With rev-vdW-DF2, we obtain for Al(CH3CH(CH2)CH3)3 adsorbed on Al/Ni-terminated NiAl(110) precovered with 3.0 (Cp) per nm² (1.64 nm² cell) (remark: a rough estimate, and no saddle; the path's top lies elsewhere) an energy to press the molecule through the layer, relative to the gas of 0.69 eV.
Calculations on the reaction O-H* + Ru(acac)2(CO)2 → O-Ru(acac)(CO)2* + Hacac (Ru(acac)2(CO)2 = bis(acetylacetonato)dicarbonylruthenium) at a full inhibitor layer of bis(dimethylamino)dimethylsilane (bound by SiMe2(NMe2)2 + H* → SiC4H12N* + C2H7N; 0.7 per nm²) on methyl-functionalized amorphous SiO$_2$ (model of SiOCH) with 2.8 Si-CH$_3$/nm² and 1.4 OH/nm² (10 Pa gas pressure, 1.45 nm² cell) with transition-state theory on r2SCAN+rVV10 (remark: not checked against measurements; from a constrained structure, not a true saddle; one patch of a glass that a learned potential made; the slab may have a lower form; with estimated vibrations) yield a Arrhenius activation energy of the reaction from the adsorbed state (250 °C) of 1.35 eV, a log10 of the prefactor of the reaction from the adsorbed state in s⁻¹ (250 °C) of 11.7, a log10 of the rate constant of the reaction from the adsorbed state in s⁻¹ (250 °C) of -1.4, a log10 of the reverse rate constant in s⁻¹ (250 °C) of 10.4 and a log10 of the reaction probability per collision (250 °C) of -15.8.
Calculations on NH$_2$(ads) on Mo(110) precovered with cyclopentadienyl (Cp) groups at 2.3 per nm² (1.75 nm² of surface per periodic cell) with rev-vdW-DF2 yield a shortest bond from adsorbate N to surface Mo of 2.18 Å and a N-H bond length within the adsorbate of 1.02 Å.
Calculations on an In atom (neighbours O at 2.07, 2.11, 2.13, 2.17, 2.19 and 2.47 Å; nearest metal In at 3.23 Å; 5.08 Å from the defect) at an O vacancy holding one H (charge 0; as H on metal; the missing O was bonded to 3 In and 1 Zn; nearest metals In at 1.9 Å, Ga at 1.9 Å, In at 2.5 Å, In at 3.0 Å and Zn at 3.0 Å) in amorphous In-Ga-Zn oxide (In:Ga:Zn = 4:1:1) with LAK on r2SCAN geometries (remark: not checked against measurements; a learned potential made the glass; the structure isn't a minimum in HSE06; it may ionize in a larger cell; the isotropic part lacks core polarization; this form is never the stable one in HSE06) yield an isotropic ¹¹⁵In hyperfine coupling of 27.6 MHz, a principal ¹¹⁵In hyperfine value (smallest in size) of 26.8 MHz, a principal ¹¹⁵In hyperfine value (middle in size) of 27.1 MHz and a principal ¹¹⁵In hyperfine value (largest in size) of 28.7 MHz.
Calculations on N on C's site next to interstitial O in 4H-SiC (P63mc) (4H polytype, charge +1, Cs symmetry, local vibrational mode: the highest of 2, an asymmetric C-O-Si stretch) with DFT (r2SCAN) yield a harmonic wavenumber of 1258 cm-1, a harmonic wavenumber (¹⁸O in place of ¹⁶O at the defect's O) of 1210 cm-1 and a harmonic wavenumber (¹³C in place of ¹²C at a C 1.42 Å from the defect's O) of 1247 cm-1.
Calculations on the reaction Al* + 3 F* + Hacac(g) → Al vacancy + AlF2(acac)(g) + HF(g) at a top Al atom (originally bonded to 3 O and 3 F) on fluorinated (0001)-oriented alpha-phase Al$_2$O$_3$, fluorine areal density 15.3×10¹⁴ cm⁻² (simulation cell with a 1.37 nm² cross-section parallel to the surface) with ωB97M-V//r2SCAN+rVV10 (remark: r2SCAN+rVV10 missed its lab check on which materials etch) yield an overall reaction energy per atom removed of 3.46 eV.
Calculations on an O vacancy near the interface of amorphous Al2O3 on ZnO(11-20) (0.5 Å into the amorphous Al2O3 from interface 1, total charge +2, reaction: H in the O vacancy + H on a nearby anion → the vacancy + H2) with DFT (r2SCAN) (remark: one path at one site in one model; the products have a lower arrangement; only H's modes are counted; not checked against measurements) yield a zero-point correction to the forward barrier (with hydrogen) of -0.130 eV, a zero-point correction to the forward barrier (with deuterium) of -0.092 eV, a zero-point correction to the reverse barrier (with hydrogen) of -0.053 eV, a zero-point correction to the reverse barrier (with deuterium) of -0.038 eV, a zero-point correction to the reaction energy (with hydrogen) of -0.076 eV and a zero-point correction to the reaction energy (with deuterium) of -0.054 eV.
Calculations on an Ag interstitial (Ag$_\text{i}$) in InAl$_7$N$_8$ (Cm) (ordered phase of the alloy) with DFT (r2SCAN) yield a Bader charge of the Ag atom (defect charge +1) of 0.13 e.
With ωB97X-D3(BJ), we obtain for gaseous ZrCpBr3⁺ (doublet, cation of: tribromo(cyclopentadienyl)zirconium) a lowest Hirshfeld spin population on one Br atom of 0.02 and a highest Hirshfeld spin population on one Br atom of 0.25.
Calculations on substitutional Ni on the Al site (Ni$_\text{Al}$) in YAG (YAG) (Wyckoff 16a site with 6 O neighbours, mean distance 1.92 Å, under the most favourable growth conditions, Δμ_Ni = -1.31 eV and Δμ_Al = -6.84 eV relative to the elemental phases) with r2SCAN with HSE06 band edges (remark: not checked against measurements) yield a formation energy with Fermi level at valence band top (charge +1) of -1.31 eV, a formation energy with Fermi level at valence band top (charge 0) of 0.77 eV, a formation energy with Fermi level at valence band top (charge -1) of 3.35 eV and a formation energy with Fermi level in mid gap of 0.23 eV.
With ωB97X-D3(BJ), we obtain for gaseous BiH⁺ (doublet, cation of: bismuth monohydride) a Hirshfeld charge on the Bi atom of 1.00 e, a Hirshfeld charge on the H atom of 0.00 e, a Hirshfeld spin population on the Bi atom of 0.99 and a Hirshfeld spin population on the H atom of 0.01.
With hybrid DFT (HSE06), we obtain for Y-V co-doped m-ZrO$_2$ (P21/c), 3.12 cat% Y and 3.12 cat% V (zero external stress, random alloy modelled by one Zr$_{30}$YVO$_{64}$ SQS) (remark: not checked against measurements) a shortest edge of the pseudocubic cell of 5.153 Å, a middle edge of the pseudocubic cell of 5.180 Å and a longest edge of the pseudocubic cell of 5.351 Å.
Calculations on gaseous SeI4 (name: selenium tetraiodide) with CCSD(T)//ωB97X-D3(BJ) (remark: not checked against measurements; probably a little low, as the bonds to iodine come out too short) yield a vertical electron affinity of 2.68 eV and an anion vertical detachment energy (the anion is rearranged) of 3.66 eV.
With RPBE//rev-vdW-DF2, we obtain for HCO(ads) → CH(ads) + O(ads) on Si-terminated tetragonal MoSi$_2$(112) an activation barrier from the adsorbed reactant of 0.79 eV.
With DFT (PBEsol), we obtain for wurtzite Al$_{0.75}$Sc$_{0.25}$N with 18.8% Zn on the cation sublattice compensated by V_N on 6.25% of N sites (zero stress, one Al$_{27}$Sc$_{12}$Zn$_9$N$_{45}$ SQS supercell, coherent switching path through the planar layered-hexagonal structure) a spontaneous polarization (half the charge switched along c) of 98.2 μC/cm².
With LAK + Boltzmann transport with a constant mean free path, we obtain for YPt$_2$Sn (P6$_3$/mmc) (r2SCAN-optimized geometry) (remark: the same calculation in r2SCAN missed its lab check; so anisotropic that a polycrystal's value can lie far from the mean) an ordinary weak-field Hall coefficient at 295 K (negative if electron-like) (field along a) of 2.79 ×10⁻¹⁰ m³/C, an ordinary weak-field Hall coefficient at 295 K (negative if electron-like) (field along c) of 4.71 ×10⁻¹⁰ m³/C and an ordinary weak-field Hall coefficient at 295 K (negative if electron-like) (averaged over directions) of 3.43 ×10⁻¹⁰ m³/C.
Calculations on the surface reaction WCl$_6$* + SiH$_3$* ⟶ WCl$_5$* + SiH$_3$Cl* on the Si-terminated tetragonal WSi$_2$(112) slab with optB88-vdW//rev-vdW-DF2 (remark: the same calculation in rev-vdW-DF2 missed its lab check; no saddle, as the path falls straight to the products) yield an energy of the proposed path's top above the separately adsorbed reactants of 0.28 eV.
Calculations on heavily bismuth-doped 3C-SiC (F-43m, doping concentration 1.8×10²¹ cm⁻³, 3.7% C-site substitution) (non-SOC calculation, ordered array of neutral impurities, host at its undoped r2SCAN lattice constants) with DFT (r2SCAN) (remark: not checked against measurements) yield a Fermi level above the conduction band edge (undoped host with as many electrons in jellium) of 0.712 eV.
Calculations on gaseous Co(tBu-amd)2 (from the crystal with space group Aea2, 2 formula units per primitive cell) with rev-vdW-DF2 yield a dipole moment of 1.08 D, a lowest harmonic wavenumber of 9 cm-1 and a mean Co-N bond length of 1.988 Å.
With rev-vdW-DF2, we obtain for the decomposition of surface-bound BHCl to surface-bound BCl and hydrogen adatom on Rh(111) (remark: this method missed its lab check; the saddle is mainly another motion than the bond's breaking) an activation barrier from the adsorbed reactant of 0.03 eV.
With PBEsol on HSE06 geometries, we obtain for Os on Ga's site in InGaZnO4 (P2/m) (Ga and Zn ordered in rows, charge +2, spin 1/2, about Cs symmetry) a net spin on all the Ga atoms of -0.01 electrons, a net spin on all the In atoms of 0.00 electrons, a net spin on all the O atoms of 0.37 electrons, a net spin on all the Os atoms of 0.63 electrons and a net spin on all the Zn atoms of 0.01 electrons.
With r2SCAN ΔSCF on r2SCAN+rVV10 geometries, we obtain for a C atom (in C11H24HfN3, which has no bond to the surface; bonded to 3 H and N; 7.1 Å above the adsorbate-free surface's top heavy atom; one of 5 alike) of reacted HfCp(NMe2)3 (turned into C11H24HfN3 (with H from the slab, with no bond to the surface)) on Ru(0001) slab with H adatoms in threefold fcc sites at full monolayer coverage (adsorption density 0.99 nm⁻²) (remark: its lab check passed, but had no case like this; other products may be lower; the hole is probably overscreened in this small cell; a charge-transfer final state, so the main line may lie higher) a core-level C 1s binding energy (from the Fermi level, calibrated to one measured line) of 287.28 eV.
Calculations on the surface step cyclo[CH(SiI$_2$)CHCHCHCH]* → (Cp)* + SiI$_2$* on the Ru/Si-terminated CsCl-type RuSi(110) surface with rev-vdW-DF2 (remark: not checked against measurements) yield a reaction energy (each species adsorbed separately) of 0.50 eV.
Calculations on the reaction N-H* + HfCpCl3 → N-HfCl3* + CpH (HfCpCl3 = trichloro(cyclopentadienyl)hafnium) on a-Si$_3$N$_4$ surface bearing 4.3 NH$_2$ groups and 4.3 NH groups per nm² (cell footprint 1.16 nm²) with ωB97M-V//r2SCAN+rVV10 (remark: r2SCAN+rVV10 missed its lab check on barriers; its edge-sharing tetrahedra may be unusually reactive; one patch of a glass that a learned potential made; the slab has a lower form) yield an activation barrier (from the adsorbed state) of 2.08 eV and a transition-state energy (relative to the separated reactants) of 0.43 eV.
Calculations on interstitial Cu in Nb4N3 (I4/mmm) with PBEsol on r2SCAN geometries (remark: not checked against measurements) yield a solution energy (against bulk Cu) of 2.74 eV.
With HSE06//r2SCAN+rVV10, we obtain for the removal of one surface atom as GeI4(g) on H-terminated Ge(111) (one H per top Ge atom) with 7.2 H per nm² replaced by I (simulation cell with a 1.25 nm² cross-section parallel to the surface) (remark: not checked against measurements; an upper bound) a removal energy (at the easiest site found, with any ligands taken from the surface) of 3.85 eV.
Calculations on the reaction PH3(g) + Cl* → PH2* + HCl(g) (exchange with a surface group; the two bonds swap partners) at a surface Si atom that is rebonded to a step on Cl-terminated Si(001)-(2×1) with rebonded SB steps (cell cross-section 4.73 nm² parallel to the surface) with RPBE//r2SCAN+rVV10 (remark: not checked against measurements; includes a rearrangement after desorption) yield a desorption energy of the gaseous product of -0.81 eV.
With RPBE ΔSCF on r2SCAN+rVV10 geometries, we obtain for a Si atom (bonded to 3 H and N) of intact adsorbed trisilylamine on bare Pnma-NiSi(010) (shortest cell edge along b) (adsorption density 0.89 nm⁻²) (remark: its lab check passed, but had no case like this; the thin slab distorts; the surface is metastable, as it has a lower form; partly dissociated, with a bond stretched by over 18%; at best metastable, as a reacted form is lower) a core-level Si 2p3/2 binding energy (from the Fermi level, calibrated to one measured line) of 101.31 eV and a core-level Si 2p3/2 binding-energy shift (relative to the substrate's own line) of 1.63 eV.
With rev-vdW-DF2//r2SCAN+rVV10, we obtain for the etch step SF6(g) → 3 F (each on 1 Ir) + SF3 (near the surface, with no covalent bond to it), where the SF3 is held as a cation (SF6 breaking its S-F bond) on bare Ir(111) (1.02 nm² cell) (remark: not checked against measurements) an adsorption energy before reaction (negative if bound) of -0.19 eV and a reaction energy (from the separated reactants to the product) of -1.52 eV.
With r2SCAN + spin-orbit coupling, we obtain for HfOs$_2$ Laves phase (r2SCAN-optimized geometry) a mean Fermi velocity of 2.53 ×10⁵ m/s.
Calculations on an In atom (bonded to 5 O; 2.88 Å from the defect) at interstitial H (charge -1; as a hydroxyl; nearest metals In at 2.3 Å, In at 2.5 Å, Zn at 2.5 Å, In at 2.6 Å and In at 2.8 Å) in amorphous In-Ga-Zn-O (In:Ga:Zn = 4:2:3) with LAK on r2SCAN geometries (remark: such values missed their lab check, which had only other elements; a learned potential made the glass; metals trap two of the electrons, and in HSE06 such forms are almost never as stable as charge +1) yield a quadrupole coupling C_Q of ¹¹⁵In of 125 MHz.
With HSE06 on r2SCAN geometries, we obtain for a Zn atom (bonded to 5 O; to 6 O without the defect; 2.51 Å from the defect) at an O vacancy (charge 0; the missing O was bonded to 1 In and 3 Zn; nearest metals In at 1.7 Å, Zn at 2.0 Å, Zn at 2.3 Å, Zn at 2.5 Å and Zn at 3.4 Å) in amorphous In-Ga-Zn-O (In:Ga:Zn = 3:1:2) (remark: such values missed their lab check; a learned potential made the glass; it may ionize in a larger cell) a quadrupole coupling C_Q of ⁶⁷Zn of 26.3 MHz.